Computed values

| crystal | space group | method | remark | formation energy referenced to the F4̄3m phases of Sn₆SiO₈ and Pb₆SiO₈ [meV/atom] |
|---|---|---|---|---|
| Sn2Pb4SiO8 | I-4m2 | LDA | doubtful: it includes the strain energy of another functional's geometry | -10.80 |
| Sn₅PbSiO₈ | Imm2 | MACE-MPA-0+D3(BJ) (machine-learned potential) | doubtful: the cell and its end members may not have kept one structure | -5.737 |